Computed values

hydroxylated hexagonal La2O3(0001), with 10.0 OH per nm², reaction O-H* + Ti(NMe2)4 → O-Ti(NMe2)3* + HNMe2 (first ligand exchange), 1.20 nm² cell
functional: HSE06-D3(BJ)//r2SCAN+rVV10
remark: r2SCAN+rVV10 missed its lab check on barriers
barrier height referenced to the adsorbed state: 0.28 eV
energy of the transition state above the separated reactants: -1.26 eV
activation energy of the reverse reaction starting from the adsorbed products: 0.83 eV
effective energy barrier including the desorption step (largest climb from any state to any later state): 0.28 eV

hydrogen-passivated (2×1) reconstruction of the germanium (001) surface, outside the reaction site, reaction SiH3Cl(g) → SiH2Cl* + H* (dissociative adsorption; SiH2Cl goes to the Ge atom and H to the Sn atom) at the two atoms of one dimer (bare Ge and bare Sn), 2.56 nm² surface cell
functional: RPBE//r2SCAN+rVV10
remark: r2SCAN+rVV10 missed its lab check on barriers
barrier height referenced to the adsorbed state: 0.76 eV
energy of the transition state above the separated reactants: 0.93 eV
activation energy of the reverse reaction: 1.50 eV
effective energy barrier (largest climb from any state to any later state on the path): 0.93 eV

hydroxylated rutile SnO2(110) with 4.7 terminal OH and 4.7 bridging OH per nm², reaction O-InMe(dmp)* + H2O → O-In(OH)(dmp)* + CH4 (co-reactant's ligand exchange; following O-H* + InMe2(dmp) → O-InMe(dmp)* + CH4; the grafted In is bonded to two OH of the surface; dmp = 3-dimethylaminopropyl), 1.29 nm² surface cell
functional: r2SCAN+rVV10
remark: this method missed its lab check on barriers; a higher saddle may lie on the way; a lower path may exist; sensitive to the slab's thickness
barrier height referenced to the adsorbed state: 1.50 eV
energy of the transition state above the separated reactants: 0.76 eV
activation energy of the reverse reaction starting from the adsorbed products: 1.98 eV

(110) CuCl, ligand transfer Cl* + SiI(CH3)3 → I* + SiCl(CH3)3, which hands I to a top Cu atom (originally bonded to 3 Cl), 1.60 nm² surface cell
functional: HSE06-D3(BJ)//r2SCAN+rVV10
remark: r2SCAN+rVV10 missed its lab check on barriers; the whole slab distorted, so it may not be the real surface
E(TS) − E(adsorbed state): 1.24 eV
ΔETS (relative to the separated reactants): 0.28 eV
Ea,rev (from the adsorbed products): 0.95 eV
overall activation barrier including product desorption (maximum energy increase from any state to a subsequent one): 1.24 eV

amorphous WO3, reaction W-O + H2 → W-H + H-O of one molecule with one W-O bond, at the bond with the lowest transition state found
functional: rev-vdW-DF2 on r2SCAN+rVV10 geometries
remark: barely checked against measurements; a learned potential made the glass; its cells are open ones, with large voids; probably about 0.2 eV too low, to judge by coupled cluster on molecules; the search is unsure in glasses with a metal; reducing the cations instead may be far more favourable; the attacked bond doesn't fully break
activation barrier ΔE‡ referenced to the molecule's most stable precursor state at the bond: 1.41 eV

2×1-reconstructed Si(100) with each dimer atom terminated by one H, reaction Si-H* + V(NMe2)4 → Si-V(NMe2)3* + HNMe2 (ligand exchange on a hydrogen-ended surface), 1.18 nm² surface cell
functional: HSE06-D3(BJ)//r2SCAN+rVV10
remark: not checked against measurements; a lower path may exist
barrier height referenced to the adsorbed state: 0.79 eV
energy of the transition state above the separated reactants: -0.02 eV
activation energy of the reverse reaction starting from the adsorbed products: 0.32 eV
effective energy barrier including the desorption step (largest climb from any state to any later state): 0.79 eV

adsorbate-free Cu(111), reaction Me* + H* → CH4 (ligand's removal by adsorbed hydrogen; following CH4 → Me* + H*), 0.88 nm² surface cell
functional: rev-vdW-DF2//r2SCAN+rVV10
remark: not checked against measurements
E_act: 0.78 eV
activation energy of the reverse reaction starting from the adsorbed products: 1.54 eV

α-cristobalite SiO2(101) at a hydroxyl coverage of 4.9 nm⁻² (one OH per silanol Si), reaction O-Ge(OMe)3* + Se(SiMe3)2 → O-Ge(OMe)2(Se(SiMe3))* + SiMe3(OMe) (ligand swap with a co-reactant; following O-H* + Ge(OMe)4 → O-Ge(OMe)3* + MeOH; the grafted Ge is bonded to one O of the surface), 1.63 nm² supercell
functional: HSE06-D3(BJ)//r2SCAN+rVV10
remark: not checked against measurements
E_act (adsorbed reactants → TS): 0.95 eV
ΔETS (vs. separated reactants): 0.18 eV
Ea,rev (from adsorbed products): 1.69 eV
overall Ea (max. rise from any state to a later state, incl. desorption): 0.95 eV

amorphous MgSiO3, reaction Mg-O + NH3 → Mg-NH2 + H-O of one molecule with one Mg-O bond, at the bond with the lowest transition state found
functional: rev-vdW-DF2 on r2SCAN+rVV10 geometries
remark: barely checked against measurements; a learned potential made the glass; probably about 0.2 eV too low, to judge by coupled cluster on molecules; the search is unsure in glasses with a metal; the attacked bond doesn't fully break; includes the molecule's move from another atom, where it may react more easily
activation barrier ΔE‡ referenced to the molecule's most stable precursor state at the bond: 1.16 eV

hydrogenated amorphous silicon, with 10% H (modelled as H12Si108), reaction Si-Si + CH3OH → Si-OCH3 + H-Si of one molecule with one Si-Si bond, at one 2.43 Å bond picked for a low product, with the attacked Si bonded to 4 Si, and the leaving Si to 4 Si at angles of 62°, 91° and 119° to the bond
functional: PBE0-D3(BJ) on r2SCAN+rVV10 geometries
remark: barely checked against measurements; a learned potential made the glass; other bonds change too; probably about 0.2 eV too low, to judge by coupled cluster on molecules; next to no barrier is left with zero-point energy; a higher saddle may lie on the way
activation barrier ΔE‡ referenced to the molecule's most stable precursor state at the bond: 0.18 eV

fluorinated wurtzite ZnO(10-10), with 11.9 F per nm², ligand transfer F* + PCl3 → Cl* + PFCl2, which hands Cl to a top Zn atom (originally bonded to 4 F and 1 O), 1.34 nm² cell
functional: RPBE//r2SCAN+rVV10
remark: r2SCAN+rVV10 missed its lab check on barriers; a higher saddle may lie on the way; the barrier may be largely the molecule's release from another site; the surface is metastable, as it has a lower form
E(TS) − E(adsorbed state): 0.69 eV
ΔETS (relative to the separated reactants): 1.29 eV
Ea,rev (from the adsorbed products): 0.23 eV

Si0.5Ge0.5(100) with OH-terminated Si and H-terminated Ge on every dimer, on alternate sides of the row, reaction O-H* + WF6 → O-WF5* + HF (first ligand exchange), 1.22 nm² surface cell
functional: HSE06-D3(BJ)//r2SCAN+rVV10
remark: r2SCAN+rVV10 missed its lab check on barriers; one random arrangement of the alloy
barrier height referenced to the adsorbed state: 0.67 eV
energy of the transition state above the separated reactants: 0.11 eV
activation energy of the reverse reaction starting from the adsorbed products: 1.34 eV
effective energy barrier including the desorption step (largest climb from any state to any later state): 0.67 eV

otherwise clean GaAs(001) with the β2(2×4) reconstruction, reaction PH3(g) + Cl* → PH2* + HCl(g) (exchange with a surface group; the molecule's H atom bonds to the surface group's Cl atom, and the rest of the molecule stays on the surface) at a surface Ga atom at the trench's edge, H on an adjacent As, 2.55 nm² surface cell
functional: HSE06-D3(BJ)//r2SCAN+rVV10
remark: not checked against measurements; a higher saddle may lie on the way; the barrier may be largely the molecule's release from another site
barrier height referenced to the adsorbed state: 2.16 eV
energy of the transition state above the separated reactants: 1.06 eV
activation energy of the reverse reaction starting from the adsorbed products: 0.46 eV

bare α-Al2O3(0001), reaction GaEt3 → GaEt2* + Et* (dissociative adsorption), 1.37 nm² cell
functional: r2SCAN+rVV10
remark: this method missed its lab check on barriers; no saddle was found; the barrier from the intact adsorbed state is unknown
E_act, referenced to the start of the path: 0.00 eV

(0001) LaF3, ligand transfer F* + SnCl4 → Cl* + SnFCl3, which hands Cl to a top La atom (originally bonded to 9 F), 1.33 nm² surface cell
functional: ωB97M-V//r2SCAN+rVV10
remark: r2SCAN+rVV10 missed its lab check on barriers; a lower path may exist
E(TS) − E(adsorbed state): 0.98 eV
ΔETS (relative to the separated reactants): -0.28 eV
Ea,rev (from the adsorbed products): 0.88 eV
overall activation barrier including product desorption (maximum energy increase from any state to a subsequent one): 1.40 eV

(0001) face of beta-Si3N4 carrying 6.0 NH2 and 6.0 NH groups per square nanometer, etch step (*N)2(*NH)SiF + HF(g) → (*N)2SiF2···*NH2 (HF adding across the Si-N back bond (to *NH); biaxially strained by -2%), 1.44 nm² surface cell
functional: r2SCAN+rVV10
remark: this method missed its lab check on barriers; a lower path may exist
E_act (adsorbed reactants → TS): 1.49 eV

TiN(111) with a complete O layer at the next N layer's sites and H on 1/3 of the O, reaction O-H* + InMe3 → O-InMe2* + CH4 (first ligand exchange), 0.93 nm² surface cell
functional: r2SCAN+rVV10
remark: this method missed its lab check on barriers
barrier height referenced to the adsorbed state: 0.30 eV
energy of the transition state above the separated reactants: -0.97 eV
activation energy of the reverse reaction starting from the adsorbed products: 1.29 eV

otherwise clean GaN(10-10), reaction Al(CH3)2* + H* → AlCH3* + CH4(g) (elimination from an adsorbed fragment; the group's CH3 leaves with the other site's H) at two bonded surface atoms (Ga-H and N-Al(CH3)2), 1.32 nm² cell
functional: r2SCAN+rVV10
remark: not checked against measurements; the surface rearranged as it relaxed
barrier height with respect to the start of the path: 2.22 eV
activation energy of the reverse reaction starting from the adsorbed products: 1.16 eV

clean (111) surface of aluminum, etch step CH3F(g) → CH3 (on 1 Al) + F (on 1 Al) (CH3F breaking its C-F bond), 1.10 nm² surface cell
functional: rev-vdW-DF2//r2SCAN+rVV10
remark: not checked against measurements
E(TS) − E(adsorbed state): 0.55 eV
ΔETS (relative to the separated reactants): 0.37 eV
activation energy of the reverse reaction: 2.38 eV
overall activation barrier (maximum energy increase from any state to a subsequent one): 0.55 eV

hydrogen-passivated (2×1) reconstruction of the germanium (001) surface, outside the reaction site, reaction I* + H* → HI(g) (recombinative desorption) at the two atoms of one dimer (Ge-I and Ge-H), 2.56 nm² surface cell
functional: rev-vdW-DF2//r2SCAN+rVV10
remark: r2SCAN+rVV10 missed its lab check on barriers; no saddle was found
E_act: 2.02 eV

clean silicon (001) 2×1 surface under an equibiaxial in-plane strain of −1.5%, reaction N (adatom) + Si (top layer) → N (top layer) + Si (adatom) (an adatom's exchange into the top layer), 2.29 nm² surface cell
functional: rev-vdW-DF2//r2SCAN+rVV10
remark: not checked against measurements; may be too high, as neighbouring dimers tilt alike at a saddle
forward activation energy, maximum minimum-to-transition-state rise: 0.82 eV
reverse activation barrier, largest minimum-to-saddle rise: 0.49 eV

BSG dielectric containing four boron atoms per 15 silicon atoms (represented by Si30B8O72), reaction Si-O + NH3 → Si-NH2 + H-O of one molecule with one Si-O bond, for the bond that gave the lowest TS in the search
functional: r2SCAN+rVV10
remark: barely checked against measurements; the glass is a bond-switching model; probably about 0.2 eV too low, to judge by coupled cluster on molecules
activation barrier ΔE‡ referenced to the molecule's most stable precursor state at the bond: 0.58 eV

ZrO2 glass, reaction Zr-O + H2S → Zr-SH + H-O of one molecule with one Zr-O bond, site: one bond selected for low TS energy, length: 2.23 Å, attacked Zr neighbours: 6 O, leaving O neighbours: 4 Zr, angles to the bond at O: 96°, 100°, 121°
functional: r2SCAN on r2SCAN+rVV10 geometries
remark: barely checked against measurements; a learned potential made the glass; other bonds change too; probably about 0.2 eV too low, to judge by coupled cluster on molecules; the search is unsure in glasses with a metal; includes the molecule's move from another atom, where it may react more easily; the attacked bond doesn't fully break
activation barrier ΔE‡ referenced to the molecule's most stable precursor state at the bond: 0.19 eV

(01-12) InF3, ligand transfer F* + SiCl(CH3)3 → Cl* + SiF(CH3)3, which hands Cl to a top In atom (originally bonded to 6 F), 1.17 nm² surface cell
functional: rev-vdW-DF2//r2SCAN+rVV10
remark: r2SCAN+rVV10 missed its lab check on barriers
E(TS) − E(adsorbed state): 0.26 eV
ΔETS (relative to the separated reactants): -0.12 eV
Ea,rev (from the adsorbed products): 1.05 eV